Calculated properties

## TaAlF6 (Fm-3m)
HSE06+BSE results
binding energy of the first direct exciton: 1.570 eV
photon energy of the first optically allowed exciton resonance: 2.766 eV
n(589 nm) with excitonic effects: 1.746

## monoclinic indium gallium aluminum selenide (In2GaAlSe4) (C2), under biaxial strain of +1.5% in the (001) plane
HSE06 results
calculated band gap: 1.97 eV

## cubic TiAuZn2 intermetallic (F-43m)
PBEsol results
E_form: -0.28 eV/atom

## hexagonal SrZn5 intermetallic (P6/mmm)
LDA results
N(E) within ~0.2 eV of EF: 0.333 states/eV per atom

## tetragonal scandium tin telluride (ScSnTe) (P4/nmm), under biaxial strain of +0.5% in the (001) plane
TM results
N(E) within ~0.2 eV of EF: 0.498 states/eV per atom
elastic strain energy: 0.466 meV/atom
mean in-plane stress σ∥ (positive = tensile): 0.786 GPa

## CuAg (Fd-3m)
PBEsol results
bulk modulus: 137 GPa

## BVO4 (I41/amd)
PET-MAD-S 1.6 (machine-learned potential) results
second-order elastic constant C44: 180.5 GPa
isotropic Poisson ratio (VRH): 0.246
polycrystalline longitudinal sound velocity: 10.35 km s⁻¹
speed of sound (shear waves, polycrystal): 6.010 km s⁻¹
ΘD (elastic): 994.5 K

## trigonal S7 Se3 Sn3 Ti2 (P3m1), +1.5% [11-20] uniaxial strain
revPBE0 results
remark: doubtful: the cells may differ in a second way, such as a distortion that only some of them made, so their differences needn't come from the stated change
calculated band gap: 1.65 eV

## monoclinic C2 Mo1 Si1 W2 (Cm)
PBEsol results
cell volume per atom: 11.8 Å³/atom

## B1 AlN, under biaxial strain of -1.5% in the (111) plane
PET-OMAD-S+D3(BJ) (machine-learned potential) results
elastic strain energy: 8.746 meV/atom
mean in-plane stress σ∥ (positive = tensile): -11.82 GPa

## hexagonal Sr2PdAl3 intermetallic (P-6m2)
PBEsol results
crystal density: 3.913 g/cm³
mean nearest-neighbor separation: 2.823 angstrom
cell length a: 4.417 angstrom
unit cell dimension c: 9.108 angstrom
Al–neighbour distance averaged over the 3 closest atoms: 2.550 angstrom

## BaAu2SnS4 (I222)
HSE06 results
effective mass of electrons: 0.38 m_0

## tetragonal C2 Hf3 N2 Zr1 (P4mm)
r²SCAN results
calculated band gap: 0.00 eV

## Na3Ag3SbAs (R3m)
PBEsol results
GH: 12.84 GPa
Hill Young's modulus EH: 33.93 GPa
highest Gamma-point phonon wavenumber of the calculated cell: 244.4 1/cm
energy of mixing ΔE_mix (reference states: Na3Ag3Sb2 and Na3Ag3As2, both in space group R-3m): 3.263 meV/atom
isotropic Poisson ratio (VRH): 0.322
polycrystalline longitudinal sound velocity: 3.086 km s⁻¹

## LaPt5P (P4/mmm)
r²SCAN results
cell volume per atom: 17.3 Å³/atom

## Ca4SnAs (P4/mmm)
PET-OMat-S (machine-learned potential) results
remark: without LO-TO splitting
highest-frequency Γ mode without LO–TO splitting: 200 1/cm